First-principles data

Q: What does vdW-DF-cx give for WReO6 (tungsten rhenium oxide) (space group P4/mmm) (5 GPa)?
A: The electronic DOS in a window of about ±0.2 eV centered on the Fermi energy is 0.153 states/eV per atom.

Task: estimate the PW91 result for KAsO2 (space group Pbcm) ((100) in-plane biaxial strain of +2%).
Answer: ΔE vs. the undeformed cell 3.739 meV/atom and mean in-plane stress σ∥ (positive = tensile) 1.479 GPa

Task: estimate the SevenNet-l3i5+D3(BJ) (machine-learned potential) result for Na2ZnHfO4 (sodium zinc hafnium oxide) (space group C2/m) (shear strain of +1.2% between the [010] and [100] directions).
Answer: ΔE vs. the undeformed cell 0.248 meV/atom and tangential stress 0.575 GPa

Q: What does PBE give for Hf5ZrN6 (hafnium zirconium nitride) (space group P2/m) ((001) in-plane biaxial strain of +2%)?
A: The electronic DOS in a window of about ±0.4 eV centered on the Fermi energy is 0.294 states/eV per atom.

Task: estimate the PET-OMAD-S+D3(BJ) (machine-learned potential) result for BiSbSeTe2 (space group C2/m) (remark: without LO-TO splitting).
Answer: highest optical phonon frequency at Γ 163 cm^-1

Task: estimate the rigid-ion Morse (force field) result for ZnSnO3 (zinc tin oxide) (space group R32).
Answer: Voigt–Reuss–Hill shear modulus 75.65 GPa, Young's modulus (Voigt–Reuss–Hill average) 196.1 GPa, second-order elastic constant C11 268.8 GPa, second-order elastic constant C12 112.8 GPa, second-order elastic constant C13 97.70 GPa and second-order elastic constant C33 285.8 GPa

Q: What does PW91 give for LaYO3 (lanthanum yttrium oxide) (space group C2/m) ((001) in-plane biaxial strain of -3%)?
A: The conduction-band effective mass is 1.37 m_e.

Task: estimate the PBE result for Mg2HfSnO6 (space group P4/mmm).
Answer: ΔEf -2.07 eV/atom

Task: estimate the PBE+D3(BJ) result for Ti3MoS8 (titanium molybdenum sulfide) (space group P-6m2) ([11-20] axis strained by +2.4%, remaining dimensions unchanged).
Answer: mean distance to the closest neighbouring atom 2.418 Å, distance from sulfur to the closest atom in its first coordination shell 2.414 Å and maximum first-shell bond length around sulfur 2.439 Å

Q: What does MACE-MPA-0 (machine-learned potential) give for InAlO3 (indium aluminum oxide) (space group R-3c)?
A: The Voigt–Reuss–Hill shear modulus is 49.72 GPa, the Young's modulus (Voigt–Reuss–Hill average) is 136.3 GPa, the second-order elastic constant C11 is 288.1 GPa, the second-order elastic constant C12 is 233.4 GPa, the second-order elastic constant C13 is 80.21 GPa and the second-order elastic constant C33 is 262.4 GPa.

Q: What does LAK give for VMoO5 (vanadium molybdenum oxide) (space group I4mm) (remark: doubtful: it includes the strain energy of another functional's geometry)?
A: The ΔEf is -2.24 eV/atom.

Task: estimate the vdW-DF-cx result for AgBiO2 (silver bismuth oxide) (space group R-3m).
Answer: theoretical band gap 0.86 eV

Q: What does PBE+D3(BJ) give for 1T'-TaTe2 (under uniaxial strain of -1.5% in the [100] direction)?
A: The electronic DOS in a window of about ±0.2 eV centered on the Fermi energy is 0.357 states/eV per atom, the ΔE vs. the undeformed cell is 1.158 meV/atom and the longitudinal stress in uniaxial tension (+) or compression (−) is -0.986 GPa.

Task: estimate the MACE-MPA-0 (machine-learned potential) result for Fe2Co2Ni intermetallic (space group I4mm) (shear strain of +3.6% between the [110] and [001] directions).
Answer: ΔE vs. the undeformed cell 6.124 meV/atom and tangential stress 4.706 GPa

Task: estimate the rev-vdW-DF2 result for RuCuTi2 (space group P4/mmm).
Answer: ΔEf -0.40 eV/atom

Q: What does SevenNet-l3i5 (machine-learned potential) give for TiMnGa2 (space group Cmmm) (+0.75% biaxial strain in the (001) plane)?
A: The V/N is 14.5 A^3/atom.

Q: What does PBEsol give for ordered SnS0.5Se0.5 (space group P4/mmm)?
A: The D_calc is 5.769 g/cm³, the mean distance to the closest neighbouring atom is 2.927 Å, the a is 4.139 Å, the c-axis length is 5.854 Å and the average Sn-site bond length (6 nearest neighbors) is 2.927 Å.

Task: estimate the SevenNet-0 (machine-learned potential) result for HfCo2PdSi4 (hafnium cobalt palladium silicide) (space group Pm) ((010) in-plane biaxial strain of -2.25%).
Answer: ΔE vs. the undeformed cell 5.076 meV/atom and mean in-plane stress σ∥ (positive = tensile) -2.407 GPa

Q: What does LDA give for Y6AlGaN8 (space group C2/m) (remark: doubtful)?
A: The conduction-band effective mass is 0.27 m_e.

Task: estimate the PW91 result for an ultrathin sheet of GeSSe (uniaxial strain of -1.2% in the sheet plane, transverse to the shortest primitive vector) (remark: doubtful).
Answer: workfunction 5.62 eV

Task: estimate the r2SCAN result for NbP2 (niobium phosphide) (space group I4/mmm).
Answer: compression modulus 169 GPa

Task: estimate the PBEsol result for TiTa intermetallic (space group Cmmm).
Answer: compression modulus 159 GPa

Task: estimate the rev-vdW-DF2 result for Tl2SiF6 (space group Fm-3m) ((111) in-plane biaxial strain of -2%).
Answer: V/N 16.8 A^3/atom

Q: What does PBE+D3 give for Bi4PO4Br (space group C2/m)?
A: The V/N is 19.8 A^3/atom.

Task: estimate the GW (G0W0 from PBE) result for matlockite-type SrFBr (space group P4/nmm).
Answer: theoretical minimum direct energy gap 7.636 eV

Q: What does PBEsol give for Sr3Ti2SnO9 (strontium titanium tin oxide) (space group P4/mmm) ([001] axis strained by -2.4%, remaining dimensions unchanged)?
A: The conduction-band effective mass is 0.60 m_e.

Q: What does PBE give for ordered Fe3Ge0.5Si0.5 (space group P4/mmm) ((001) in-plane biaxial strain of +2%)?
A: The lattice strain Δd/d0 of the (001) planes is -3.237 %.

Task: estimate the GFN1-xTB (tight binding) result for ordered GaP0.6As0.4 (space group R3m) ((0001) in-plane biaxial strain of -2.25%).
Answer: V/N 22.3 A^3/atom

Q: What does GW (G0W0 from PBE) give for HfZrO4 (space group P-4m2) (-0.5% uniaxial strain along [001])?
A: The theoretical minimum direct energy gap is 5.907 eV.

Task: estimate the PBEsol result for NbRu intermetallic (space group R-3m).
Answer: a 2.840 Å, c-axis length 13.26 Å, D_calc 10.44 g/cm³ and mean distance to the closest neighbouring atom 2.751 Å

Q: What does PBE give for ordered Sc0.5Al0.5N (space group C2/m)?
A: The ΔEf is -1.43 eV/atom.

Task: estimate the PBE+D3(BJ) result for Sn2S2SeTe (space group P3m1) (under uniaxial strain of -0.5% in the [0001] direction).
Answer: electronic DOS in a window of about ±0.4 eV centered on the Fermi energy 0.264 states/eV per atom, ΔE vs. the undeformed cell 0.073 meV/atom and longitudinal stress in uniaxial tension (+) or compression (−) -0.143 GPa